First-principles data

DFT-LDA gives MnRh3As4 [Pm] an electronic DOS in a window of about ±0.2 eV centered on the Fermi energy of 0.561 states/eV per atom, an electron spin polarization in an energy window around EF of -8.19 % and a largest atomic spin magnetic moment of 1.543 μ_B.

r²SCAN gives ordered Ti4Si0.5Ge0.5C2S [Imm2] (pressurized to 4 GPa) a unit-cell edge length a of 3.110 angstrom, a unit-cell parameter b of 23.93 angstrom, a lattice constant c of 5.397 angstrom, a mass per unit volume of 4.926 g/cc, an average distance from each atom to its closest neighbor of 2.239 angstrom and a minimum distance from Ti to its nearest neighbors of 2.117 angstrom.

GGA-PBEsol gives ZrCuLa3S7 [P63] ((10-10) plane strained biaxially by -1.2%) a mh* (harmonic average over directions) of 1.133 m_e, a strain energy of 1.606 meV atom⁻¹ and an average in-plane normal stress (+ tensile, − compressive) of -0.953 GPa.

MACE-MPA-0 (machine-learned potential) predicts that CoCsCl3 [P63/mmc] ((0001) plane strained biaxially by +2.25%) has a strain energy of 2.370 meV atom⁻¹ and an average in-plane normal stress (+ tensile, − compressive) of 0.554 GPa.

GGA-PBEsol gives CsCl-type InRh [Pm-3m] ((110) plane strained biaxially by -0.5%) an electronic DOS in a window of about ±0.2 eV centered on the Fermi energy of 0.601 states/eV per atom, a mean magnitude of the group velocity on the Fermi surface of 3.820 10⁵ m/s, a strain energy of 0.674 meV atom⁻¹ and an average in-plane normal stress (+ tensile, − compressive) of -1.263 GPa.

GGA-PBEsol predicts that Mg4BC [P-3m1] (P-3m1 order with 100% unlike pairs) has a cell volume per atom of 15 Å3/atom.

r²SCAN+SOC predicts that Sn4CuPd [P4/mmm] (+1.5% uniaxial deformation along [001]) has a calculated energy gap of 0.0 eV.

r²SCAN+D4 gives C2H6Hg2O6Te2 [C2/c] (pressurized to 6 GPa) a cell volume per atom of 10 Å3/atom.

GGA-PBEsol predicts that wolframite-type ScTaO4 [P2/c] (-1.2% uniaxial strain along [010]) has a strain energy of 0.990 meV atom⁻¹ and a longitudinal stress in uniaxial tension (+) or compression (−) of -1.960 GPa.

DD-RSH-CAM gives C14H4Br10 [P-1] a calculated energy gap of 5.1 eV.

HSE gives stannite Cu2ZnSiTe4 [I-42m] (+3% uniaxial strain along [110]) a cell volume per atom of 27 Å3/atom.

optB88-vdW gives rhombohedral FeLaO3 [R-3c] (+2% uniaxial deformation along [11-20]) (remark: doubtful: the cells may differ in a second way, such as a distortion that only some of them made, so their differences needn't come from the stated change) a total magnetic moment per atom of 0.7 μB per atom. In experiments on unstrained FeLaO3 (orthorhombic perovskite, Pnma), the saturation moment per atom is 0.0088 μB (single crystal, in a saturating field, weak ferromagnetic moment of canted antiferromagnet, bulk).